| Formula | System | Theory | Remark | E_ads for reactive adsorption from the gas phase (negative if exothermic) [eV] |
|---|---|---|---|---|
| SiCl4 on unpassivated Si(111) (2×2) with adatoms and rest atoms | coverage 0.65 per nm², reacted: split into SiCl3 (on Si) and Cl (on Si), 1 Si-Cl bond opened | HSE06-D3//r2SCAN+rVV10 | the same calculation in r2SCAN+rVV10 missed its lab check; other products may be lower | -2.72 |